First-principles data

triclinic AgCu3Si2Se6 (space group #1) by PBEsol -> atomic volume 21.1 Å³ per atom
trigonal Sn3S2Se4 (space group #164), (0001) in-plane biaxial strain of +1.5% by PET-OMAD-S+D3(BJ) (machine-learned potential) (remark: doubtful: it relaxed to a cell whose proportions differ from the given one's by over 8%) -> atomic volume 22.7 Å³ per atom
tetragonal ZnAu2SiTe4 (space group #82) by LDA -> atomic volume 28.0 Å³ per atom
tetragonal Ti2As3S (space group #99) by MACE-MPA-0 (machine-learned potential) -> atomic volume 16.8 Å³ per atom